Calculated properties

At the r2SCAN level, Cd₃Ge₂Si₂Sr₂Zn (C2, No. 5) (remark: doubtful: the cell and its end members may not have kept one structure) shows a formation energy referenced to the I4mm phases of SrZn₂GeSi and SrCd₂GeSi of 12.18 meV per atom.